Simulation summary

[r2SCAN + T-matrix and Boltzmann transport] α-Al2O3 (R-3c, #167), nitrogen interstitial (N(i)), charge state +3, free-carrier scattering neglected, defect concentration 1 × 10²⁰ cm⁻³ (remark: this method missed its lab check on dopants that give free carriers; the defect's scattering is probably a little low): lattice thermal conductivity at 300 K (perpendicular to c) = 27.9 W/(m K), lattice thermal conductivity at 300 K (along c) = 29.4 W/(m K)